Simulation summary

Crystal, System, Theory, Remark, Result
(2×1) phase of Br-covered Si(001), "neutral Sb atom on Si's site, surface supercell of 2.36 nm²", r2SCAN+rVV10, this method missed its lab check, "ΔE_seg (L9 → L6), <0 favourable 0.00 eV; energy of segregation from the ninth to the first atomic layer, with the Br of that site evolved as ½ Br2 gas, negative when favourable 0.03 eV"
Si(001)-2×1 with H termination, "neutral In atom on Si's site, simulation cell of area 2.36 nm²", HSE06-D3(BJ)//r2SCAN+rVV10, r2SCAN+rVV10 missed its lab check; its electronic state is in doubt, "segregation energy L9 → L6, negative if segregation is favoured -0.02 eV; segregation energy from the ninth atomic layer to the top atomic layer, with that site's H gone to the gas as ½ H2 (negative if favourable) -0.74 eV"
diamond(001)-(2×1):H, "neutral Si atom on C's site, surface supercell of 1.01 nm²", rev-vdW-DF2//r2SCAN+rVV10, r2SCAN+rVV10 missed its lab check, "ΔE_seg (L9 → L6), <0 favourable -0.02 eV"
"clean Si(001)-2×1, strained by −1.5% in its plane", "neutral As atom on Si's site, simulation cell of area 2.29 nm²", RPBE//r2SCAN+rVV10, r2SCAN+rVV10 missed its lab check; a carrier lies partly on the slab's underside; may include the trapping of the dopant's carrier, "segregation energy L9 → L6, negative if segregation is favoured -0.1 eV"